DFT results

At the ωB97M-V/SMD//B3LYP-D4 with 12 explicit outer waters level, the conversion of aqueous [Co(CH2N5)(H2O)5]²⁺ to [Co(CH2N5)(CH3N5)(OH)(H2O)3]⁺ by uptake of CH2N5⁻ and loss of H2O (ligand, in any protonation state: 5-aminotetrazolate) (remark: this method missed its lab check; the method's mean absolute error on like measurements is 2.5 log units; a ligand is largely a radical, so the oxidation state is only formal) shows a log10 of the stability constant at 25 °C of 4.7 and a standard Gibbs free energy change for the reaction at 25 °C of -26.7 kJ/mol.
According to ωB97M-V/SMD//B3LYP-D4 with no outer waters, the reaction [Ga(C2O4)2(H2O)2]⁻(aq) + C2O4²⁻(aq) ⇌ [Ga(C2O4)3]³⁻(aq) + 2 H2O (ligand, in any protonation state: oxalate) (remark: this method missed its lab check; the method's mean absolute error on like measurements is 9.3 log units) has a log10 of the stability constant at 25 °C of 15.4 and a standard Gibbs free energy change for the reaction at 25 °C of -87.7 kJ/mol.
At the PBE0-D3(BJ)/SMD//B3LYP-D4 with 12 explicit outer waters level, the reaction [Ce(C3H2O4)2(H2O)4]⁻(aq) + C3H2O4²⁻(aq) ⇌ [Ce(C3H2O4)3(H2O)2]³⁻(aq) + 2 H2O (ligand, in any protonation state: malonate) (remark: the same calculation in ωB97M-V/SMD missed its lab check; the method's mean absolute error on like measurements is 3.3 log units) shows a log10 of the stability constant at 25 °C of -0.8.
At the LC-ωPBE-D3(BJ)/SMD//B3LYP-D4 with no outer waters level, [Ti(H2O)6]³⁺ + NO3⁻ ⇌ [Ti(NO3)(H2O)5]²⁺ + H2O in water (ligand, in any protonation state: nitrate) (remark: the same calculation in ωB97M-V/SMD missed its lab check; the method's mean absolute error on like measurements is 10.4 log units) shows a log10 of the stability constant at 25 °C of 4.6.